First-principles data

Crystal & Space group & Method & Result \\
\hline
AgPdCrO4 & Imma, #74 & r2SCAN+U & distance to the next valence band of its spin 0.00 eV \\
ZnMn3O6 & P2_1/c, #14 & r2SCAN+U & distance to the next valence band of its spin 0.00 eV \\
Li4FeCrO6 & P1 & r2SCAN+U & distance to the next valence band of its spin 0.09 eV \\
LaRhIrO6 & P-31c & DFT (r2SCAN) & distance to the next valence band of its spin 0.02 eV \\
MnTi2GeO6 & R3, #146 & r2SCAN+U & distance to the next valence band of its spin 0.36 eV \\
MgRuF6 & P-31c & DFT (r2SCAN) & distance to the next valence band of its spin 0.63 eV \\
Ba2MnF6 & P-3m1, #164 & r2SCAN+U & distance to the next valence band of its spin 0.00 eV \\
Li2CuSiS4 & Pmn2_1, #31 & DFT (r2SCAN) & distance to the next valence band of its spin 0.02 eV \\
Na6BiF12 & P-1, #2 & DFT (r2SCAN) & distance to the next valence band of its spin 0.07 eV; distance to the valence top of the other spin 0.03 eV \\
MnTaO4 & C2/m, #12 & r2SCAN+U & distance to the next valence band of its spin 0.77 eV \\
FeAl2 & Fddd & DFT (r2SCAN) & distance to the next valence band of its spin 0.03 eV \\
CuFe2(AsO4)2(OH)2 & P-1, #2 & r2SCAN+U & distance to the next valence band of its spin 0.01 eV \\
RbTl2Ni2F7 & I4/mmm & r2SCAN+U & distance to the next valence band of its spin 0.00 eV \\
K2PaOsO6 & Fm-3m, #225 & DFT (r2SCAN) & distance to the next valence band of its spin 0.47 eV \\
BaAmO3 (barium americate) & C2/c, #15 & DFT (r2SCAN) & distance to the next valence band of its spin 0.00 eV \\
Ba2NiIrO6 & Fm-3m & r2SCAN+U & distance to the next valence band of its spin 0.00 eV \\
Ba2TaVS6 & C2/m & DFT (r2SCAN) & distance to the next valence band of its spin 0.04 eV \\
Fr3NpCl6 & C2/m, #12 & r2SCAN+rVV10 & distance to the next valence band of its spin 0.13 eV \\
Tl4Ce3NpS8 & R-3m & r2SCAN+rVV10 & distance to the next valence band of its spin 0.00 eV; distance to the valence top of the other spin 0.43 eV \\
Cr5Ga & Cmmm, #65 & DFT (r2SCAN) & distance to the next valence band of its spin 0.03 eV \\
RbHgRu2O8 & C2/m, #12 & DFT (r2SCAN) & distance to the next valence band of its spin 0.17 eV \\
Na4CeHo3S8 & R-3m, #166 & DFT (r2SCAN) & distance to the next valence band of its spin 2.06 eV; distance to the valence top of the other spin 2.04 eV \\
Cs3NaNp2Te6 & C2/m, #12 & r2SCAN+rVV10 & distance to the next valence band of its spin 0.00 eV \\
SrLa3Ti4O12 & P1, #1 & r2SCAN+U & distance to the next valence band of its spin 0.00 eV \\
K2Cu3As4O12 & C2/m, #12 & DFT (r2SCAN) & distance to the next valence band of its spin 0.00 eV \\
Sr2MnSn2O8 & C2/m, #12 & r2SCAN+U & distance to the next valence band of its spin 0.06 eV \\
NiSc2TiO6 & R3, #146 & r2SCAN+U & distance to the next valence band of its spin 0.00 eV \\
MgMnSi2O6 & C2/c & r2SCAN+U & distance to the next valence band of its spin 0.03 eV \\
Ti2Si2O7 & C2/m & r2SCAN+U & distance to the next valence band of its spin 2.51 eV \\
Rb2FeNpO6 & Fm-3m, #225 & r2SCAN+U & distance to the next valence band of its spin 0.00 eV \\
ZnMnGeO4 & Pnma & r2SCAN+U & distance to the next valence band of its spin 0.00 eV \\
Co(VO)2(PO4)2·4H2O & P-1, #2 & r2SCAN+U & distance to the next valence band of its spin 0.00 eV \\